{"formula": "clean Ta(110)", "case": "reaction Ti(NMe2)3* → Ti(NMe2)2* + NMe2* (further dissociation; following Ti(NMe2)4 → Ti(NMe2)3* + NMe2*; the grafted Ti is bonded to three Ta of the surface), 1.23 nm² cell", "xc": "RPBE//r2SCAN+rVV10", "remark": "not checked against measurements; a structure isn't fully relaxed; the starting surface has a lower form", "activation barrier [eV]": 0.73, "reverse reaction barrier [eV]": 0.07}
{"formula": "amorphous HfO2 with 6.7 F/nm²", "case": "ligand transfer F* + Ga(CH3)3 → CH3* + GaF(CH3)2, which hands CH3 to a top Hf atom (originally bonded to 5 F and 1 O), 1.19 nm² cell", "xc": "r2SCAN+rVV10", "remark": "this method missed its lab check on barriers; a higher saddle may lie on the way; a lower path may exist; one patch of a glass that a learned potential made; the barrier may be largely the molecule's release from another site; the saddle may be that of another motion; the surface is metastable, as it has a lower form", "reaction barrier with respect to the adsorbed reactant [eV]": 1.62, "transition-state energy vs. reactants at infinite separation [eV]": 0.57, "reverse barrier height referenced to the adsorbed products [eV]": 1.23}
{"formula": "amorphous InGaZnO4 with 6.9 OH per nm²", "case": "reaction O-H* + InEt3 → O-InEt2* + C2H6 (first ligand exchange), 1.16 nm² cell", "xc": "rev-vdW-DF2//r2SCAN+rVV10", "remark": "r2SCAN+rVV10 missed its lab check on barriers; one patch of a glass that a learned potential made", "ΔE‡ relative to the adsorbed reactants [eV]": 0.31, "relative energy of the TS (separated reactants = 0) [eV]": -0.97, "reverse activation barrier E_a,r with respect to the adsorbed products [eV]": 1.50, "overall kinetic barrier (largest E_later − E_earlier over all pairs of states, counting desorption) [eV]": 0.31}
{"formula": "bare β-Si3N4(0001)", "case": "reaction SiH(NMe2)3 → SiH(NMe2)2* + NMe2* (dissociative adsorption), 1.50 nm² cell", "xc": "r2SCAN+rVV10", "remark": "this method missed its lab check on barriers; a higher saddle may lie on the way", "ΔE‡ relative to the adsorbed reactants [eV]": 1.26, "relative energy of the TS (separated reactants = 0) [eV]": -2.70, "reverse barrier height [eV]": 0.03}